Computed values

formula  symmetry  system  method  remark  heat of formation [eV per atom]
hexagonal ScFeSb  P6_3mc  spins ferromagnetic  r²SCAN  doubtful: it includes the strain energy of another functional's geometry  -0.45
orthorhombic MgTi3Ir2NiIn2  Amm2  -  mBEEF  doubtful: it includes the strain energy of another functional's geometry  -0.51